Computed values

SnSrTeO₆ (No. 149), antimony substitutional on tellurium (Sb_Te) / r2SCAN with HSE06 band edges (remark: further charges may be stable) / emission width at 300 K (electron capture at charge 0): 0.68 eV
lanthanum silver oxysulfide (No. 129), sulfur vacancy (V_S) / r2SCAN with HSE06 band edges (remark: further charges may be stable; The perfect crystal gains by a distortion that a defect or a carrier set off in another calculation, so it is probably unstable at 0 K, and these numbers are for the undistorted form) / emission width at 300 K (electron capture at charge +1): 0.38 eV
TiZrBa₂O₆ (No. 225), nitrogen substitutional on oxygen (N_O) / r2SCAN with HSE06 band edges / emission width at 300 K (electron capture at charge 0): 0.67 eV
CdZnSe2 (Pmn21), interstitial Se / r2SCAN+rVV10 with HSE06 band edges / emission width at 300 K (electron capture at charge +1): 0.26 eV
Ba5Pt2O9 (P321), N on O's site, site 3f at 0.15 0 0.5 / r2SCAN with HSE06 band edges / emission width at 300 K (electron capture at charge 0): 0.49 eV
X1-lanthanum oxyorthosilicate, oxygen vacancy (V_O), site 4e at 0.11 0.13 0.95 / r2SCAN with HSE06 band edges (remark: further charges may be stable) / emission width at 300 K (hole capture at charge +1): 0.59 eV
B-tantala, titanium in an interstitial position (Tiᵢ) / r2SCAN with HSE06 band edges / emission width at 300 K (hole capture at charge +3): 0.65 eV
rhombohedral BTO (No. 160), tantalum substitutional on titanium (Ta_Ti) / r2SCAN with HSE06 band edges (remark: further charges may be stable) / emission width at 300 K (hole capture at charge 0): 0.48 eV
In₅RbS₈ (No. 12), indium on the sulfur site (In_S), site 4i at 0.26 0 0.35 / r2SCAN with HSE06 band edges (remark: further charges may be stable) / emission width at 300 K (hole capture at charge +1): 0.39 eV
lithium scandate (No. 141), fluorine substitutional on oxygen (F_O) / r2SCAN with HSE06 band edges (remark: further charges may be stable) / emission width at 300 K (hole capture at charge 0): 0.62 eV
La3AgSiS7 (P63), Si on S's site, site 6c at 0.09 0.26 0.52 / r2SCAN with HSE06 band edges (remark: further charges may be stable) / emission width at 300 K (hole capture at charge 0): 0.36 eV
Ga₂Cu₂Te₃S (No. 5), silicon substitutional on gallium (Si_Ga) / r2SCAN+rVV10 with HSE06 band edges / emission width at 300 K (hole capture at charge 0): 0.32 eV
hexagonal gallium(III) phosphide, interstitial phosphorus (Pᵢ) / r2SCAN with HSE06 band edges / emission width at 300 K (hole capture at charge -1): 0.30 eV
Bi₃TeO₉B (No. 173), bismuth vacancy (V_Bi) / r2SCAN with HSE06 band edges (remark: further charges may be stable) / emission width at 300 K (electron capture at charge -2): 0.68 eV
Na5Nd4Si4O16F (I-4), Nd vacancy / r2SCAN with HSE06 band edges (remark: further charges may be stable) / emission width at 300 K (electron capture at charge -2): 0.78 eV
NbSe₂Cl₂ (No. 2), niobium vacancy (V_Nb) / r2SCAN+rVV10 with HSE06 band edges (remark: further charges may be stable) / emission width at 300 K (hole capture at charge -2): 0.37 eV
Li₄SeO₅ (No. 15), magnesium substitutional on lithium (Mg_Li), site 8f at 0.2 0.34 0.15 / r2SCAN with HSE06 band edges / emission width at 300 K (hole capture at charge 0): 0.88 eV
diindium tritelluride (No. 109), antimony substitutional on tellurium (Sb_Te), site 8b at 0 0.24 0.23 / r2SCAN+rVV10 with HSE06 band edges / emission width at 300 K (electron capture at charge 0): 0.31 eV
Rb2AgNbS4 (Fddd), S vacancy / r2SCAN+rVV10 with HSE06 band edges (remark: further charges may be stable) / emission width at 300 K (electron capture at charge +1): 0.46 eV
α-Bi2O3 (P21/c), Zr on Bi's site, site 4e at 0.46 0.54 0.72 / r2SCAN with HSE06 band edges (remark: further charges may be stable) / emission width at 300 K (hole capture at charge -1): 0.65 eV
Hf2Pd2AlSb (I-42d), Al vacancy / r2SCAN with HSE06 band edges / emission width at 300 K (electron capture at charge +1): 0.17 eV
Ba2GeSb4S10 (P42/mbc), Sb on Ge's site / r2SCAN+rVV10 with HSE06 band edges / emission width at 300 K (hole capture at charge -1): 0.39 eV
alpha-strontium cyanamide (No. 62), sodium substitutional on strontium (Na_Sr) / r2SCAN with HSE06 band edges (remark: further charges may be stable) / emission width at 300 K (electron capture at charge 0): 0.57 eV
Al₂Ba₂O₅ (No. 74), chromium substitutional on aluminum (Cr_Al), site 4e at 0 0.25 0.07 / r2SCAN with HSE06 band edges (remark: The perfect crystal gains by a distortion that a defect or a carrier set off in another calculation, so it is probably unstable at 0 K, and these numbers are for the undistorted form) / emission width at 300 K (hole capture at charge 0): 0.75 eV